DFT results

* [Cr(C$_2$O$_4$)(OH)(H$_2$O)$_3$]⁰(aq), octahedral, quartet, ligand bound by 2 carboxyl O; ligand, in any protonation state: oxalate: B3LYP-D4/C-PCM with no outer waters d(Cr–O_carboxyl) 1.961 Å, Cr–OH bond length 1.872 Å, shortest Cr–OH2 bond length 2.064 Å, longest Cr–water bond distance 2.100 Å